Simulation summary

Task: estimate the PBEsol+DMFT result for Hf₂CrN₃ (hafnium chromium nitride) (I4/mmm).
Answer: largest persistent d-electron local moment in the paramagnet 2.753 Bohr magnetons and max. instantaneous d moment 3.100 Bohr magnetons

Task: estimate the PBEsol+DMFT result for the (100) surface of Mn₃Pd₇ intermetallic (C2/m) (13.6 Å film) (remark: not the ground state).
Answer: largest persistent d-electron local moment in the paramagnet 4.269 Bohr magnetons and max. instantaneous d moment 4.328 Bohr magnetons

Q: What does PBEsol+DMFT give for TiZn3 (P63/mmc)?
A: The largest persistent d-electron local moment in the paramagnet is 0.235 Bohr magnetons, the max. instantaneous d moment is 1.810 Bohr magnetons and the QP mass enhancement is 1.210.

Task: estimate the PBEsol+DMFT result for the point defect Ge_Si in C2 Nb4 P1 Si1 (P6̄m2) (1 in 4).
Answer: largest persistent d-electron local moment in the paramagnet 0.068 Bohr magnetons and max. instantaneous d moment 1.690 Bohr magnetons

Task: estimate the PBEsol+DMFT result for the point defect Hf_V in VZn₇ intermetallic (Fm3̄m) (1 in 4).
Answer: largest persistent d-electron local moment in the paramagnet 1.666 Bohr magnetons and max. instantaneous d moment 2.547 Bohr magnetons

Task: estimate the PBEsol+DMFT result for a slab model of the (101̄0) surface of MnNi₅ intermetallic (about 7 Å thick ({11-20} on the underlying hexagonal axes), with Pt for the outermost Ni).
Answer: largest persistent d-electron local moment in the paramagnet 3.639 Bohr magnetons and max. instantaneous d moment 3.790 Bohr magnetons

Task: estimate the PBEsol+DMFT result for the (010) surface of Mn₂TiS₄ (manganese titanium sulfide) (C2/m) (8.2 Å film).
Answer: largest persistent d-electron local moment in the paramagnet 3.854 Bohr magnetons and max. instantaneous d moment 3.983 Bohr magnetons

Task: estimate the PBEsol+DMFT result for Ni24CrGe11 (P-62m).
Answer: largest persistent d-electron local moment in the paramagnet 3.784 Bohr magnetons and max. instantaneous d moment 3.966 Bohr magnetons